Computed values

1. coherently strained Cu on Ag(110): r2SCAN+rVV10 (remark: this method missed its lab check on wetting; two layers have merged into one denser, buckled layer) layer-resolved formation energy per atom, ML 2, relative to unstrained bulk metal 0.34 eV, layer-resolved formation energy per atom, ML 3, relative to unstrained bulk metal -0.02 eV
2. monoclinic (P21/c) HfO2 with Ta on 3.12% of the cation sites and N on 1.56% of the anion sites, stress-free, one quasi-random Hf31TaO63N cell: r2SCAN+rVV10 (remark: not checked against measurements) tr(ε_∞)/3 4.66
3. Cu_n cluster (n = 3) adsorbed on a 1T-phase PtSe₂ monolayer, lowest-energy isomer identified, without surface reaction: rev-vdW-DF2 (remark: the same calculation in r2SCAN+rVV10 missed its lab check; rests on an intact structure that is metastable against reacting with the surface) binding energy per atom relative to isolated adatoms (positive = bound) 0.30 eV, energy to remove one atom from the cluster as an isolated adatom 0.67 eV, energy per atom relative to the bulk metal 1.48 eV, E_b = (E_slab + n E_atom − E_cluster/slab)/n 2.12 eV
4. gas-phase dissociative ionization e⁻ + HfEtCl2 → HfEtCl⁺ (rearranged) + Cl + 2 e⁻: B2GP-PLYP-D3(BJ)//ωB97X-D3(BJ) (remark: not checked against measurements) 0 K thermochemical limit for the reaction 11.79 eV
5. zinc-blende GeSi [F-43m], C on Si's site, in the growth that favours it most, with chemical potentials relative to the elements of -0.59 eV for C and 0 eV for Si: r2SCAN with HSE06 band edges (remark: not checked against measurements) energy of formation for net charge 0 with the electron chemical potential at the VBM 2.99 eV, ΔH_f (E_F = E_VBM + E_g/2) 2.99 eV
6. P4mm KNbO₃(001) slab between two SrO-terminated SrNbO₃(001) electrodes held at the same potential, 17 cation planes thick, ending in NbO2, cubic perovskite SrNbO3 strained to fit the film, abrupt single-domain model, at the interface that the polarization points away from: r2SCAN+rVV10 (remark: not checked against measurements) interfacial Nb–O contact density (Nb in the film, O in the electrode) 6.3 per nm², minimum d(Nb–O) across the interface (film Nb, electrode O) 2.17 angstrom, average length of interfacial contacts between Nb atoms of the film and O atoms of the electrode 2.17 angstrom, interfacial O–Sr contact density (O in the film, Sr in the electrode) 25.4 per nm², minimum d(O–Sr) across the interface (film O, electrode Sr) 2.64 angstrom, average length of interfacial contacts between O atoms of the film and Sr atoms of the electrode 2.64 angstrom
7. rhodium [Fm-3m], cleavage fracture on a (111) plane decorated with Al_Rh substitutional defects, 4.0 Al atoms/nm² (1 per 4 primitive in-plane cells), charge-neutral supercell, cleavage plane between atomic layers 2.19 Å apart, Al in the crystal prior to cleavage: r²SCAN partial charge on aluminum from Bader analysis 2.06 e, nearest Al–Rh separation 2.683 angstrom, length increase ΔL perpendicular to the sheet 0.02 angstrom
8. inward diffusion of F at the Si-terminated tetragonal MoSi2(112) surface, 1.2 F atoms/nm², from its most stable site on the surface to that up to 2.15 Å deep: BEEF-vdW + harmonic transition-state theory on rescaled rev-vdW-DF2 geometries and vibrations (remark: not checked against measurements; the saddle leads to a state with a displaced host atom) log10 k (k in s⁻¹) at 200 °C -41.8, log10 k (k in s⁻¹) at 300 °C -32.3, log10 k (k in s⁻¹) at 400 °C -25.7
9. a free-standing (112) film of 8 cation layers cut from tetragonal (P42/nmc) HfO2, indexed on a 3.6 × 3.6 × 5.2 Å cell, with 3 H2O taken up on each face per 36 Å² cell: r2SCAN+rVV10 (remark: not checked against measurements; it may have no barrier to the lower form; some molecules are loosely bound and turn easily; sensitive to the arrangement of H; only metastable) size of the vacuum-level shift from one face to the other 0.00 eV, ionisation energy change ΔIE from the bare film (bulk band-edge reference, two-face average) 0.02 eV
10. reactant complex of the gas-phase reaction Ru(C2H5)Cp(CO) + Si(OH)(NH2)3 → RuH(OSi(NH2)3)(C2H5)Cp(CO), singlet; second reactant: a molecular model of a silanol on nitride; surface modeled: silicon nitride: r2SCAN-D4//ωB97X-D3(BJ) (remark: not checked against measurements) enthalpy minus the summed enthalpies of the isolated reactants, all at 298 K -54.7 kJ/mol
11. O_i in amorphous InGaZnO₄ with a low mass density of 5.53 g/cm³, at a site where it rests at charge 0 as a peroxide ion, with O bonded to Zn at 2.05 Å, Zn at 2.05 Å, Zn at 2.35 Å, and O bonded to Zn at 2.14 Å, In at 2.20 Å, In at 2.26 Å, Fermi level at the conduction band minimum, against ½O2: DD-PBE0 (remark: a learned potential made the glass; not checked against measurements, and a related check on crystals missed; one site in one model) formation energy at charge 0 1.06 eV, formation energy at charge -2 -1.85 eV
12. bixbyite In2O3 [Ia-3], Cu on In's site, in its lowest form at each charge: HSEsol (remark: the spin is unsure; the supercell may bias an open shell's anisotropy; not checked against measurements) lower bound over defect orientations of the formation energy change per unit tensile biaxial strain in the (001) plane, charge +1, Fermi level at VBM 41 meV/%, max. slope of formation energy vs. (001) biaxial tensile strain across orientational variants of the defect, q = +1, E_F = VBM 121 meV/%, strain derivative of the defect formation energy for uniaxial stress along [110] (tensile strain positive), charge state +1, E_F at the VBM, minimum over defect orientations 10 meV/%, max. dE_f/dε over orientations (uniaxial stress ∥ [110], tensile ε > 0, q = +1, E_F = E_VBM) 41 meV/%